Calculated properties

According to HSE06@PBE, neutral W on the Mo site (site 1 of 2) in WMo3S6Se2 [P-6m2, No. 187] (simulation box of 36 atoms) has a calculated widest DOS gap near the Fermi level EF of 1.269 eV and a calculated HOMO-LUMO gap of 1.269 eV. According to r2SCAN+rVV10, an isolated sheet of PbO (lead(II) oxide) [P4/nmm, No. 129] (4-layer) has an EA of 2.6 eV. At the GGA-PBEsol level, a Ti-on-Ta substitution in TaW2N3 (tantalum tungsten nitride) [R32, No. 155] (1-in-4 doping, with +2% equibiaxial strain parallel to (0001)) shows a lattice parameter a of 5.082 Å, a unit-cell parameter c of 8.429 Å, a doped-site bond distance d_avg, averaged over the 6 nearest neighbours of 2.187 Å and a per-atom volume change ΔV/V0 of -0.731 %. At the r2SCAN0 level, a neutral O monovacancy (next to 1 Sn and 1 Ti) in Ba2SnTiO6 (barium tin titanium oxide) [Amm2, No. 38] (simulation box of 30 atoms) shows a calculated widest DOS gap near the Fermi level EF of 2.974 eV and a calculated HOMO-LUMO gap of 2.974 eV. According to GGA-PBE, ordered Mg0.5Zn0.5O [Pmn21, No. 31] has a lattice parameter a of 3.302 Å, a lattice parameter b of 5.673 Å, a unit-cell parameter c of 5.243 Å, a crystallographic density Dx of 4.115 g/cc, a mean nearest-neighbour distance of 1.990 Å and a separation of the closest pair of atoms of 1.985 Å. According to rev-vdW-DF2, a sheet of GeBiSbTe4 [R3m] (1 layer) has a formation energy per atom of -0.1 eV per atom. According to GGA-PBEsol, Sc2Y intermetallic [R-3m, No. 166] has a lattice parameter a of 3.348 Å, a unit-cell parameter c of 23.88 Å, a crystallographic density Dx of 3.843 g/cc, a mean nearest-neighbour distance of 3.219 Å and a separation of the closest pair of atoms of 3.156 Å. At the PET-MAD-S 1.6+D3(BJ) (machine-learned potential) level, Cu3AgBr4 (copper silver bromide) [P-43m, No. 215] shows a cell volume per atom of 24 Å3/atom.